At the DFT (r2SCAN) level, the N_i–P_Ru defect pair in Ru (P6_3/mmc, #194) (96-site supercell) shows a N–P distance in the lowest-energy configuration found of 1.67 Å.